First-principles data

Within BEEF-vdW, CuAlOTe (space group No. 129) is found to have an energy of formation of -0.98 eV/atom.

TiN (titanium nitride) (space group No. 194) was studied in MS2 (remark: doubtful: it includes the strain energy of another functional's geometry), where its energy of formation equals -1.62 eV/atom. Experiment gives TiN (cubic, Fm-3m) a formation enthalpy of -338 kJ/mol (298 K).

Co$_{4}$PtNi$_{4}$ (space group No. 139) was studied in r2SCAN (remark: doubtful: it includes the strain energy of another functional's geometry), where its energy of formation equals -0.05 eV/atom.

Within rVV10, Zr$_{4}$C$_{2}$TeSe (space group No. 187) (remark: doubtful: it includes the strain energy of another functional's geometry) is found to have an energy of formation of -1.04 eV/atom.

MgHg2S3 (space group Cc) was studied in WC (remark: doubtful: it includes the strain energy of another functional's geometry), where its energy of formation equals -0.58 eV/atom.

Within PBEsol, Sr2FeIr4Ge3 (space group P-4m2) is found to have an energy of formation of -0.47 eV/atom.

AgSb$_{2}$Te$_{4}$ (space group No. 166) was studied in SCAN+rVV10, where its energy of formation equals -0.08 eV/atom.

WS$_{2}$ (tungsten disulfide) (space group No. 166) was studied in optB88-vdW (remark: doubtful: it includes the strain energy of another functional's geometry), where its energy of formation equals -0.70 eV/atom. As measured, WS2 (C7, P63/mmc) has a formation enthalpy of -0.8962 eV/atom (298.15 K).

Within HSE06, Sc$_{3}$PtAu$_{2}$ (space group No. 123) is found to have an energy of formation of -1.03 eV/atom.

Within r2SCAN, Hf$_{5}$MnRh$_{4}$ (space group No. 123) is found to have an energy of formation of -0.74 eV/atom.

SrPtBr6 (space group R-3m) was studied in r²SCAN+D3(BJ), where its energy of formation equals -1.28 eV/atom.

Nb$_{3}$MoAl$_{4}$ (space group No. 2) was studied in HSE06 (remark: doubtful: it includes the strain energy of another functional's geometry), where its energy of formation equals -0.22 eV/atom.

Within r2SCAN, Sc$_{2}$Zr$_{6}$AsP$_{3}$ (space group No. 38) is found to have an energy of formation of -1.10 eV/atom.

TaNi$_{3}$AlGa (space group No. 99) was studied in r2SCAN, where its energy of formation equals -0.42 eV/atom.

Sc$_{5}$S$_{6}$ (space group No. 12) was studied in r2SCAN, where its energy of formation equals -2.22 eV/atom.

NaSbTe$_{2}$ (space group No. 1) (P1 order with 58% unlike pairs) was studied in LDA (remark: doubtful: it includes the strain energy of another functional's geometry), where its energy of formation equals -0.41 eV/atom.